Relaxed structures from a DFT study of As on N's site at the threading screw (c-type) dislocation in AlN (P63mc)

They can include metastable forms and reference structures, such as a clean host or a free molecule. Learned potentials proposed many of the starting structures, and made any amorphous part.

The defect in the dipole's cell (Al336AsN335), relaxed in r2SCAN:
672
Lattice="17.0646 -18.8737 2.4891 20.2065 18.8737 -2.4891 0 0 9.9566" pbc="T T T"
N 26.639 11.699 -1.454
N 17.383 11.66 -1.339
N 23.543 11.715 -1.266
N 15.863 14.305 -1.347
N 20.454 11.702 -1.227
N 18.91 14.408 -1.137
N 22.003 14.415 -1.087
Al 14.235 9.858 -0.998
Al 26.662 9.895 -0.915
N 20.446 17.117 -0.855
Al 15.797 7.208 -0.809
Al 25.086 7.234 -0.777
Al 17.35 9.875 -0.764
Al 15.808 12.523 -0.828
Al 20.442 9.9 -0.666
Al 23.546 9.913 -0.716
Al 25.114 12.591 -0.709
Al 18.89 7.192 -0.64
Al 21.985 7.216 -0.626
Al 18.896 12.59 -0.645
Al 22 12.599 -0.603
Al 17.339 15.28 -0.564
Al 17.341 4.5 -0.537
Al 23.533 4.549 -0.505
Al 20.437 4.507 -0.443
Al 20.449 15.288 -0.435
Al 18.901 1.81 -0.198
Al 21.999 1.817 -0.173
Al 25.035 1.93 -0.217
N 4.912 4.509 -0.126
Al 1.799 0.89 0.037
Al 35.961 0.884 0.048
Al 17.326 -0.88 0.124
Al 20.447 -0.878 0.141
Al 4.894 0.886 0.059
Al 32.796 0.896 0.063
N 32.803 4.491 0.084
N 7.977 4.611 0.094
Al 14.132 -0.924 0.208
Al 23.573 -0.877 0.243
Al 7.935 0.927 0.235
N 9.332 2.072 0.164
N 28.158 -2.182 0.442
N 9.594 7.196 0.422
Al 15.776 -3.579 0.504
Al 6.448 3.594 0.468
N 29.661 4.442 0.571
N 11.156 4.493 0.598
N 11.15 9.871 0.587
Al 25.069 -3.65 0.671
Al 26.66 -1.241 0.695
Al 11.058 1.495 0.672
Al 31.28 3.494 0.724
N 29.814 -4.585 0.756
Al 12.673 -3.53 0.816
Al 7.972 6.34 0.818
N 12.704 7.188 0.781
N 28.17 7.191 0.805
Al 9.441 3.765 0.882
N 14.258 9.871 0.902
Al 26.605 -6.368 0.979
N 7.978 -4.477 1.026
N 12.871 1.952 1.046
N 26.625 9.886 0.984
Al 28.152 -3.844 1.147
N 31.509 -1.991 1.073
Al 29.766 -1.42 1.067
N 14.277 4.543 1.113
N 26.56 4.506 1.07
N 15.812 7.196 1.091
N 25.053 7.212 1.118
N 17.358 9.886 1.135
N 15.815 12.568 1.068
Al 11.132 -6.282 1.151
N 9.566 -1.734 1.195
Al 11.112 6.29 1.185
Al 29.758 6.254 1.174
N 20.439 9.903 1.234
N 23.527 9.913 1.184
N 25.087 12.606 1.193
Al 9.568 -8.984 1.27
Al 29.758 -6.364 1.332
N 4.898 -4.463 1.312
N 18.89 7.181 1.259
N 21.973 7.199 1.275
Al 12.67 8.978 1.347
N 18.901 12.609 1.255
N 21.991 12.614 1.296
N 17.355 15.313 1.332
N 17.339 4.467 1.362
N 23.51 4.494 1.396
Al 28.216 8.979 1.409
Al 8.015 -6.293 1.517
Al 9.567 -3.615 1.485
N 6.429 -1.767 1.499
N 34.405 -1.74 1.543
N 27.839 1.692 1.478
Al 28.117 3.584 1.477
N 20.427 4.477 1.457
Al 14.236 11.658 1.498
N 20.449 15.312 1.464
Al 31.351 -3.724 1.631
N 3.347 -1.76 1.628
N 15.767 1.742 1.599
Al 12.699 3.669 1.57
Al 14.232 6.331 1.593
Al 26.638 6.315 1.577
Al 15.789 8.99 1.634
Al 26.65 11.659 1.628
N 18.873 1.766 1.703
N 21.958 1.771 1.73
N 24.971 1.775 1.675
Al 25.094 9.003 1.685
Al 17.347 11.675 1.742
Al 15.796 14.355 1.725
Al 17.33 6.29 1.827
Al 18.891 8.987 1.799
Al 21.991 9.005 1.82
Al 23.549 11.699 1.813
Al 6.467 -3.603 1.884
N 1.795 0.932 1.937
N 35.944 0.94 1.942
Al 15.767 3.6 1.933
Al 20.434 6.299 1.921
Al 23.536 6.318 1.854
Al 20.443 11.695 1.85
Al 18.888 14.389 1.939
Al 3.354 -3.591 2.038
N 17.314 -0.932 2.019
N 20.442 -0.922 2.043
N 4.898 0.935 1.963
N 32.72 1.013 2.002
Al 25.075 3.635 1.991
Al 21.998 14.389 1.991
N 14.105 -0.978 2.13
Al 32.804 -0.901 2.145
N 7.94 0.942 2.098
Al 18.874 3.601 2.1
Al 21.976 3.612 2.119
Al 7.885 -0.886 2.201
N 23.57 -0.927 2.152
Al 10.679 -0.73 2.186
Al 29.253 0.57 2.166
Al 14.134 0.941 2.202
Al 20.44 17.077 2.222
N 15.741 -14.367 2.343
N 18.867 -14.37 2.288
N 18.882 -3.608 2.296
Al 1.793 -0.901 2.325
Al 4.89 -0.906 2.302
Al 35.951 -0.899 2.302
N 15.761 -3.617 2.4
N 21.999 -3.608 2.356
Al 26.387 0.818 2.427
Al 17.312 0.908 2.363
Al 20.415 0.914 2.421
N 10.965 0.987 2.426
N 6.467 3.622 2.373
N 17.313 -11.683 2.476
N 20.425 -11.676 2.473
N 18.875 -8.985 2.518
N 17.323 -6.296 2.499
N 20.435 -6.289 2.475
N 26.661 -1.046 2.496
Al 23.473 0.925 2.467
N 14.192 -11.677 2.628
N 23.521 -11.648 2.614
N 15.766 -8.999 2.607
N 21.981 -8.977 2.577
N 23.545 -6.306 2.606
N 25.099 -3.641 2.576
Al 3.348 1.786 2.635
N 31.278 3.689 2.644
N 14.211 -6.337 2.677
N 12.644 -3.681 2.722
Al 15.749 -1.769 2.744
Al 18.878 -1.78 2.706
Al 34.382 1.792 2.656
N 9.547 3.691 2.74
N 8.018 6.322 2.717
Al 17.31 -15.289 2.81
Al 20.415 -15.293 2.822
N 12.638 -8.99 2.843
N 25.098 -9.001 2.777
Al 21.99 -1.78 2.767
Al 6.43 1.785 2.754
Al 14.199 -15.29 2.926
N 11.063 -11.684 2.92
N 26.65 -6.339 2.879
N 29.757 -1.158 2.947
Al 4.902 4.485 2.95
Al 18.87 -12.595 3.002
Al 17.333 -4.478 2.985
Al 20.432 -4.476 2.964
N 28.199 -3.723 3.03
Al 25.067 -1.829 3.019
Al 9.488 1.844 3.035
Al 15.766 -12.593 3.075
Al 21.964 -12.589 3.073
Al 17.33 -9.897 3.123
Al 20.423 -9.889 3.112
Al 18.882 -7.183 3.085
Al 21.971 -7.183 3.143
N 11.084 -6.298 3.052
Al 23.521 -4.499 3.105
Al 32.879 4.54 3.127
N 11.152 6.269 3.085
N 29.725 6.328 3.071
Al 23.508 -9.878 3.249
N 9.528 -8.985 3.168
Al 15.791 -7.205 3.183
N 29.782 -6.33 3.23
Al 14.247 -4.539 3.173
Al 31.334 1.964 3.221
Al 7.971 4.517 3.226
N 12.701 8.962 3.247
Al 12.654 -12.594 3.287
Al 14.223 -9.892 3.281
Al 25.065 -7.212 3.347
Al 12.734 -1.96 3.314
N 28.185 9.007 3.31
Al 12.677 -7.202 3.448
N 7.955 -6.324 3.416
Al 26.597 -4.552 3.431
N 9.425 -3.721 3.356
N 28.035 3.773 3.361
N 14.261 11.659 3.396
Al 26.626 -9.893 3.511
N 31.339 -3.617 3.519
Al 28.214 -1.905 3.475
N 12.667 3.513 3.467
N 14.244 6.263 3.487
N 26.585 6.372 3.474
Al 9.559 7.182 3.493
N 15.805 8.967 3.532
N 26.631 11.685 3.528
Al 11.114 -9.901 3.565
Al 11.102 -4.511 3.645
Al 29.72 4.538 3.606
N 25.067 9.022 3.583
N 17.369 11.669 3.638
N 15.843 14.352 3.612
Al 28.184 -7.215 3.652
N 29.586 1.424 3.699
Al 11.069 4.486 3.695
N 17.343 6.264 3.725
N 18.902 8.974 3.698
N 21.986 8.999 3.72
Al 11.116 9.872 3.666
N 23.541 11.716 3.712
Al 9.564 -7.207 3.798
Al 29.746 -4.551 3.842
N 6.428 -3.571 3.793
N 10.97 -1.381 3.787
N 15.784 3.557 3.823
N 20.435 6.278 3.819
N 23.516 6.302 3.752
N 20.451 11.699 3.751
N 18.91 14.4 3.841
N 3.337 -3.564 3.937
N 25.04 3.606 3.878
Al 12.657 7.178 3.87
Al 28.208 7.217 3.881
N 22.005 14.415 3.892
N 7.908 -0.868 4.048
N 32.824 -0.828 4.049
N 18.881 3.572 3.998
N 21.97 3.582 4.018
Al 14.224 9.868 3.98
Al 7.966 -4.591 4.14
N 14.127 0.862 4.117
Al 26.656 9.89 4.066
Al 15.794 12.554 4.137
N 20.46 17.111 4.122
Al 9.29 -2.055 4.188
Al 31.183 -1.8 4.171
N 1.793 -0.871 4.225
N 4.881 -0.872 4.201
N 35.956 -0.867 4.197
Al 27.934 2.102 4.165
Al 14.193 4.478 4.166
Al 26.583 4.639 4.171
Al 15.771 7.182 4.168
Al 25.076 7.248 4.201
Al 17.337 9.875 4.212
N 17.313 0.876 4.256
N 20.429 0.886 4.321
N 26.512 0.903 4.262
Al 12.457 1.759 4.277
Al 18.878 7.19 4.336
Al 20.438 9.898 4.312
Al 23.541 9.916 4.263
Al 18.893 12.585 4.333
Al 25.113 12.593 4.269
Al 4.898 -4.495 4.39
N 23.512 0.898 4.367
Al 17.309 4.491 4.438
Al 21.98 7.214 4.352
Al 21.999 12.599 4.375
Al 17.343 15.269 4.416
N 3.386 1.815 4.535
N 34.476 1.852 4.544
Al 20.423 4.507 4.533
Al 23.52 4.536 4.47
Al 20.451 15.284 4.542
Al 6.43 -1.805 4.633
N 15.817 -1.822 4.641
N 18.909 -1.806 4.606
Al 34.364 -1.794 4.595
Al 15.707 1.799 4.619
N 17.309 -15.25 4.709
N 20.422 -15.257 4.722
Al 3.343 -1.801 4.712
N 22.027 -1.8 4.668
N 6.522 1.81 4.655
N 14.19 -15.233 4.819
Al 18.859 1.811 4.775
Al 21.964 1.832 4.828
Al 25.047 1.877 4.775
N 18.876 -12.571 4.902
N 17.345 -4.501 4.885
N 20.457 -4.49 4.866
N 25.157 -1.796 4.908
N 9.708 1.851 4.893
N 4.941 4.501 4.852
N 15.761 -12.563 4.974
N 21.983 -12.569 4.974
N 17.333 -9.888 5.022
N 20.438 -9.879 5.013
N 18.893 -7.188 4.985
N 22 -7.183 5.044
N 23.573 -4.493 5.007
Al 1.823 0.892 5.014
Al 4.935 0.883 5.048
Al 36.005 0.898 5.009
N 32.921 4.65 5.022
Al 17.306 -17.082 5.109
N 23.54 -9.876 5.148
N 15.795 -7.22 5.081
N 14.276 -4.609 5.068
N 12.918 -2.07 5.149
Al 17.356 -0.881 5.092
Al 20.452 -0.876 5.119
Al 32.987 0.932 5.119
N 31.593 2.116 5.065
N 8.059 4.51 5.117
N 12.647 -12.526 5.176
N 14.211 -9.868 5.178
N 25.106 -7.204 5.244
Al 14.311 -0.927 5.234
Al 23.553 -0.858 5.228
Al 8.131 0.921 5.162
N 26.666 -4.517 5.317
Al 15.764 -14.387 5.425
Al 18.868 -14.391 5.366
N 26.66 -9.897 5.409
N 12.653 -7.196 5.35
Al 18.897 -3.574 5.376
Al 21.997 -3.569 5.438
N 28.319 -1.767 5.409
N 9.607 7.187 5.391
N 11.09 -9.873 5.464
N 28.219 -7.214 5.549
N 11.092 -4.494 5.545
Al 15.799 -3.594 5.466
Al 26.686 -0.802 5.458
Al 29.885 1.516 5.546
Al 6.475 3.577 5.462
N 29.734 4.587 5.492
Al 17.329 -11.693 5.554
Al 20.423 -11.687 5.551
Al 18.883 -8.983 5.595
Al 17.344 -6.284 5.573
Al 20.438 -6.272 5.554
Al 11.184 -1.502 5.644
N 11.179 4.491 5.588
N 11.15 9.872 5.564
Al 14.227 -11.671 5.698
Al 23.509 -11.675 5.702
Al 15.795 -9 5.686
Al 21.975 -8.976 5.658
N 9.537 -7.189 5.699
Al 23.537 -6.278 5.688
N 29.785 -4.527 5.731
Al 25.096 -3.569 5.669
Al 14.27 -6.346 5.769
Al 9.578 3.518 5.805
Al 31.425 3.839 5.757
Al 8.014 6.286 5.788
N 12.7 7.179 5.766
N 28.173 7.236 5.786
Al 12.676 -8.99 5.919
Al 25.076 -8.995 5.856
Al 12.803 -3.77 5.851
N 14.254 9.867 5.877
Al 11.114 -11.672 5.993
Al 26.632 -6.305 5.956
N 7.965 -4.542 6.044
Al 28.192 -3.585 6.039
N 9.374 -1.955 6.001
N 28.152 2.071 5.982
N 14.265 4.476 6.048
N 26.555 4.618 6.04
N 26.633 9.921 5.966
N 15.83 12.539 6.035
Al 11.129 -6.297 6.115
N 31.352 -1.827 6.117
N 15.804 7.178 6.063
N 25.049 7.25 6.097
N 17.358 9.872 6.109
Al 9.57 -8.984 6.243
N 12.686 1.728 6.213
Al 11.109 6.272 6.174
Al 29.779 6.342 6.171
N 18.891 7.179 6.236
N 20.439 9.904 6.212
N 23.526 9.928 6.161
N 18.905 12.602 6.234
N 25.097 12.621 6.169
Al 29.736 -6.314 6.312
N 4.898 -4.459 6.29
N 17.341 4.471 6.34
N 21.972 7.207 6.251
Al 12.67 8.972 6.324
N 21.995 12.618 6.275
N 17.365 15.299 6.323
N 20.437 4.479 6.434
N 23.515 4.511 6.366
Al 28.22 9.016 6.394
N 20.459 15.311 6.442
Al 8.008 -6.333 6.518
Al 9.542 -3.677 6.515
Al 31.32 -3.652 6.542
N 34.427 -1.776 6.496
N 6.475 -1.74 6.53
N 15.822 1.771 6.522
Al 12.679 3.608 6.502
Al 28.191 3.818 6.474
Al 14.226 6.289 6.545
Al 14.236 11.654 6.465
N 3.363 -1.758 6.613
Al 26.634 6.383 6.587
Al 15.785 8.978 6.606
Al 26.671 11.701 6.607
Al 29.861 -0.992 6.733
N 18.904 1.772 6.676
N 22.02 1.786 6.725
N 25.166 1.84 6.675
Al 25.095 9.034 6.668
Al 17.356 11.656 6.718
Al 15.828 14.296 6.71
Al 17.331 6.291 6.804
Al 23.538 6.335 6.828
Al 18.894 8.983 6.776
Al 21.993 9.011 6.798
Al 20.449 11.695 6.829
Al 23.556 11.711 6.791
Al 6.472 -3.598 6.864
N 1.833 0.931 6.914
N 4.947 0.936 6.943
N 36.025 0.938 6.912
Al 15.776 3.605 6.91
Al 20.438 6.301 6.898
Al 18.901 14.382 6.92
N 17.344 -17.048 7.005
Al 3.358 -3.589 7.02
N 17.359 -0.929 6.998
N 20.469 -0.916 7.02
N 33.051 0.923 6.97
Al 25.105 3.701 6.952
Al 22.009 14.393 6.969
Al 8.105 -0.944 7.145
N 14.307 -0.945 7.1
N 23.59 -0.893 7.119
Al 32.891 -0.905 7.122
N 8.153 0.979 7.082
Al 18.886 3.605 7.075
Al 21.995 3.625 7.105
Al 11.581 0.702 7.19
N 30.143 0.778 7.18
Al 14.369 0.88 7.214
Al 26.935 1.29 7.183
Al 20.456 17.078 7.199
N 15.774 -14.351 7.325
N 18.886 -14.368 7.267
N 18.899 -3.604 7.277
N 22.014 -3.59 7.337
Al 1.809 -0.902 7.304
Al 4.927 -0.905 7.285
Al 35.968 -0.902 7.267
Al 17.359 0.912 7.338
N 15.785 -3.618 7.372
N 11.27 -1.015 7.416
N 26.744 -0.676 7.428
Al 20.46 0.921 7.395
Al 23.606 0.957 7.412
N 6.491 3.618 7.357
N 17.33 -11.674 7.454
N 20.44 -11.677 7.452
N 18.886 -8.982 7.496
N 17.336 -6.295 7.474
N 20.447 -6.286 7.454
N 23.547 -11.677 7.598
N 14.228 -11.626 7.599
N 15.781 -8.982 7.585
N 21.995 -8.978 7.557
N 23.561 -6.281 7.586
N 25.137 -3.555 7.558
Al 3.38 1.786 7.61
N 31.323 3.717 7.606
N 14.23 -6.32 7.669
N 12.7 -3.698 7.711
Al 18.909 -1.775 7.688
Al 22.023 -1.758 7.748
Al 6.505 1.768 7.689
Al 34.509 1.791 7.676
Al 31.548 1.865 7.683
N 9.607 3.674 7.709
N 8.032 6.33 7.679
Al 17.331 -15.285 7.79
Al 20.434 -15.293 7.8
N 12.649 -8.968 7.82
N 25.103 -9.001 7.753
N 26.654 -6.327 7.848
Al 15.821 -1.785 7.766
Al 14.228 -15.262 7.894
N 11.089 -11.635 7.899
Al 20.449 -4.47 7.942
N 28.205 -3.663 7.924
Al 25.159 -1.684 7.92
Al 4.915 4.478 7.931
Al 15.782 -12.577 8.048
Al 18.882 -12.592 7.981
N 11.089 -6.27 8.016
Al 17.349 -4.48 7.96
Al 12.762 -1.856 8.026
Al 21.978 -12.597 8.055
Al 17.339 -9.89 8.102
Al 20.432 -9.888 8.09
N 9.534 -8.954 8.146
Al 18.892 -7.181 8.063
Al 21.986 -7.176 8.118
Al 23.553 -4.459 8.072
Al 32.891 4.526 8.147
N 11.157 6.289 8.075
N 29.742 6.311 8.071
Al 23.523 -9.892 8.225
Al 15.805 -7.194 8.169
N 29.77 -6.32 8.21
Al 14.277 -4.521 8.2
Al 8.001 4.529 8.155
N 12.708 8.968 8.224
Al 12.708 -12.505 8.278
Al 14.24 -9.861 8.261
Al 25.073 -7.207 8.317
Al 9.521 1.95 8.29
N 28.098 3.754 8.284
N 28.186 9.001 8.292
Al 12.684 -7.183 8.422
N 7.994 -6.26 8.414
Al 26.621 -4.532 8.366
N 31.398 -3.717 8.434
N 9.577 -3.522 8.412
N 12.821 3.714 8.371
N 14.286 6.317 8.447
N 14.281 11.637 8.366
Al 11.123 -9.863 8.547
Al 26.629 -9.902 8.486
N 26.59 6.347 8.477
Al 9.561 7.182 8.477
N 15.823 8.977 8.506
Al 28.182 -7.213 8.629
Al 11.174 -4.494 8.645
Al 28.157 -1.935 8.56
N 29.859 -1.28 8.612
Al 29.721 4.478 8.613
N 25.073 9.021 8.564
Al 11.118 9.858 8.645
Al 11.143 4.5 8.656
N 17.358 6.27 8.706
N 23.517 6.308 8.726
N 18.91 8.973 8.676
N 21.989 9.001 8.698
Al 9.581 -7.179 8.791
Al 29.756 -4.533 8.801
N 6.457 -3.554 8.755
N 11.285 1.361 8.782
N 15.816 3.569 8.82
N 25.04 3.624 8.846
N 20.443 6.278 8.798
Al 12.675 7.189 8.837
N 3.354 -3.562 8.918
Al 28.214 7.198 8.863
N 32.906 -0.874 9.001
N 18.902 3.571 8.974
N 21.987 3.583 9.003
Al 8.045 -4.48 9.101
N 8.116 -0.863 9.059
Al 29.839 0.569 9.128
N 14.35 0.861 9.06
Al 26.673 4.547 9.126
Al 31.475 -2.016 9.186
Al 9.781 -1.762 9.209
N 1.811 -0.872 9.203
N 4.933 -0.871 9.178
N 35.977 -0.869 9.168
N 17.373 0.876 9.236
Al 12.962 2.044 9.192
Al 14.276 4.583 9.166
N 20.459 0.881 9.292
N 23.574 0.883 9.306
Al 4.926 -4.48 9.366
N 3.353 1.816 9.509
Al 6.533 -1.796 9.552
N 18.892 -1.803 9.59
Al 34.412 -1.799 9.595
N 6.44 1.826 9.584
N 31.243 1.79 9.571
N 34.39 1.813 9.578
N 17.326 -15.251 9.692
N 20.438 -15.257 9.699
Al 3.374 -1.797 9.683
N 15.747 -1.807 9.667
N 22.027 -1.796 9.652
As 27.353 0.918 9.7
Al 15.817 1.804 9.66
N 14.212 -15.242 9.802
N 20.445 -4.489 9.843
N 25.131 -1.865 9.834
N 15.766 -12.557 9.949
N 18.879 -12.569 9.881
N 17.322 -4.493 9.863
N 12.568 -1.857 9.882
N 21.987 -12.575 9.954
N 17.326 -9.878 10.002
N 20.433 -9.881 9.99
N 18.882 -7.183 9.964
N 21.988 -7.191 10.018
N 23.547 -4.519 9.972
Al 17.349 -17.084 10.091
N 23.534 -9.885 10.122
N 15.771 -7.19 10.067
N 14.2 -4.512 10.09
N 12.663 -12.533 10.178
N 14.21 -9.863 10.161
N 25.085 -7.235 10.216
Al 18.88 -14.389 10.345
N 12.64 -7.187 10.321
N 26.631 -4.618 10.271
Al 15.776 -14.379 10.397
N 11.09 -9.871 10.446
N 26.658 -9.902 10.387
Al 18.884 -3.573 10.353
Al 21.989 -3.575 10.411
Al 17.33 -11.687 10.532
Al 20.425 -11.689 10.529
N 28.218 -7.233 10.532
Al 20.431 -6.273 10.531
N 11.073 -4.495 10.538
Al 18.88 -8.98 10.574
Al 21.971 -8.982 10.632
Al 17.333 -6.275 10.556
Al 14.236 -11.668 10.688
Al 23.513 -11.681 10.671
Al 15.786 -8.983 10.666
N 9.54 -7.182 10.687
Al 14.231 -6.293 10.742
Al 23.523 -6.3 10.661
Al 25.067 -9.014 10.833
Al 12.674 -8.98 10.899
Al 11.118 -11.675 10.979
N 17.307 -17.057 11.993
